| compound | space group | system | theory | remark | result |
|---|---|---|---|---|---|
| MnP-type tungsten phosphide | - | point defect Bi_P, 1 of 16 replaced | r2SCAN meta-GGA | - | substitutional energy 4.33 eV |
| Pb7S5SeTe | Imm2 | neutral point defect Se_i, 28-atom supercell, referenced to the pure elements | optB88-vdW | doubtful: it includes the strain energy of another functional's geometry | defect formation energy 1.63 eV |
| V2CaO5 | Pmmn | - | r2SCAN+rVV10 | - | calculated largest energy gap near the Fermi level 2.023 eV; calculated gap between the highest occupied and lowest unoccupied levels 1.156 eV |
| InPtF6 | C2/m | isolated sheet, 2 monolayers | HSE06+D3(BJ) | - | calculated energy band gap 0.00 eV |
| Al8NP7 | P-4m2 | neutral point defect P_N, 64-atom supercell, referenced to the pure elements | WC | doubtful: it includes the strain energy of another functional's geometry | defect formation energy 1.14 eV |
| ordered Sr0.5Ca0.5Si2 | I-4m2 | point defect Mg_Ca, 1 of 5 replaced | r2SCAN meta-GGA | - | lattice parameter a 4.350 Å; lattice constant c 13.60 Å; average distance from the dopant site to its 12 nearest neighbors 3.197 Å; volumetric strain based on volume per atom -0.781 % |
| AlCuNb(100) slab | I4mm | 5.7 Å thick film | HSE06 hybrid DFT | - | density of states within about 0.2 eV of the Fermi energy 0.319 states/eV per atom |
| NpNaCO5(100) slab | Pmn2_1 | 9.7 Å thick film | HISS | - | CBM depth below vacuum 2.11 eV |
| Ga2AlLi3O6(010) slab | Cm | 4.6 Å thick film | r2SCAN meta-GGA | - | surface energy γ 1.00 J m-2 |
| Y10Sn3Te3 | P-62m | neutral Te interstitial, 32-atom cell | r2SCAN meta-GGA | - | greatest distance moved by any host atom 0.220 Å |
| ordered Ba2AuAs0.5P0.5 | P2/m | neutral point defect V_As, 32-atom supercell, referenced to the pure elements | AM05 | doubtful: it includes the strain energy of another functional's geometry | defect formation energy 2.90 eV |
| MgK2C2O6 | R-3m | neutral point defect V_O, 44-atom supercell, referenced to the pure elements | HSE06 hybrid DFT | doubtful: it includes the strain energy of another functional's geometry | defect formation energy 5.05 eV |
| AlCoRh2 | - | slab cut parallel to the (11-20) plane, ~8 Å thick, outermost Al replaced by Ga | DFT (PBEsol) | - | workfunction 4.57 eV |
| Al6RhGe2(10-10) slab | P-62m | 11.6 Å thick film | HSE06 hybrid DFT | - | calculated energy band gap 0.00 eV |
| FeVSb | P6_3/mmc | neutral vanadium-on-Fe antisite, cell size N_atoms = 36 | r2SCAN meta-GGA | doubtful | average displacement of first-nearest-neighbor atoms away from the defect site 0.019 Å; greatest distance moved by any host atom 0.131 Å |
| AlCu3Te4 | P-43m | - | r2SCAN-L | - | density of states within about 0.4 eV of the Fermi energy 0.532 states/eV per atom |
| AlCo2Mn | - | slab cut parallel to the (110) plane, ~10 Å thick, outermost Al replaced by Sn | r2SCAN meta-GGA | - | density of states within about 0.2 eV of the Fermi energy 0.519 states/eV per atom; spin polarisation in the vicinity of the Fermi level 8.74 %; largest local magnetic moment (spin contribution) 3.255 μ_B |
| Ga4BAs3Sb2 | Cm | point defect Ge_Sb (next to 2 B and 2 Ga), 1 of 10 replaced | r2SCAN+D3(BJ) | - | calculated largest energy gap near the Fermi level 0.547 eV; calculated gap between the highest occupied and lowest unoccupied levels 0.000 eV |
| Ga3In3PAs5 | Cm | - | TASK | - | calculated largest energy gap near the Fermi level 0.985 eV; calculated gap between the highest occupied and lowest unoccupied levels 0.985 eV |
| PtSbSe(11-20) slab | P3m1 | 11.7 Å thick film | r2SCAN meta-GGA | - | surface energy γ 0.75 J m-2 |
| Pd2ZnIn | Fm-3m | (110) surface, 6.7 Å film | DFT (PBEsol) | - | workfunction 4.67 eV |
| TaPtCu4 | F-43m | Ni substituting for Cu, 6.25% Ni | r2SCAN-L | doubtful: the average over energy may be far from the value at the Fermi level itself, and can even change the other way | density of states within about 0.4 eV of the Fermi energy 0.464 states/eV per atom |
| Sc6RuBi2 | P-62m | neutral H interstitial, 27-atom cell | HSE12s | - | density of states within about 0.4 eV of the Fermi energy 0.632 states/eV per atom |
| CrCdF6 | R-3 | point defect Bi_Cd, 1 of 4 replaced | r2SCAN+rVV10 | - | total spin moment per cell 9 μ_B; largest local magnetic moment (spin contribution) 1.995 μ_B |
| AlCu3Ag4 | P3m1 | point defect Ga_Al, 1 of 4 replaced | r2SCAN meta-GGA | - | density of states within about 0.4 eV of the Fermi energy 0.272 states/eV per atom |
| BaAg10Zn2 | P-1 | neutral Zn vacancy, 26-atom cell, from the pure elements | r2SCAN+SOC | doubtful: it includes the strain energy of another functional's geometry | defect formation energy 0.95 eV |
| TlScK2I6 | R3 | point defect Te_I (site 2 of 2), 1 of 24 replaced | r2SCAN+D3(BJ)-ATM | doubtful: it includes the strain energy of another functional's geometry | substitutional energy 2.22 eV |
| BiSb3O2S4 | Cm | - | r2SCAN meta-GGA | - | formation energy -0.63 eV atom⁻¹ |
| ordered Ga0.25Al0.75P0.75As0.25 | Amm2 | neutral point defect P_Al (next to 1 As and 3 P), 32-atom supercell, referenced to the pure elements | PET-MAD-S 1.6 (machine-learned potential) | - | defect formation energy 2.92 eV |
| LaPdIn | P31m | neutral Pd vacancy (next to 6 In and 3 La), 27-atom cell | HSE06 hybrid DFT | - | density of states within about 0.4 eV of the Fermi energy 0.562 states/eV per atom |
| Al2PdPt2MnTi2 | P-4m2 | neutral point defect V_Pt (next to 4 Al, 4 Mn and 4 Ti), cell size N_atoms = 32 | DFT (PBEsol) | - | density of states within about 0.4 eV of the Fermi energy 0.576 states/eV per atom |
| RuTa2Sc | Immm | - | PET-OMat-S (machine-learned potential) | - | bulk modulus 162 GPa |